AgBS2 (space group I-42d); r2SCANh; calculated band gap 2.98 eV
VO2F (space group P1); DD-r2SCANH; calculated band gap 3.70 eV
Ni2Sr3LiN3 (space group Cccm); r²SCAN; calculated band gap 0.15 eV
La2PtO5 (space group I4/mcm); r²SCAN; calculated band gap 0.00 eV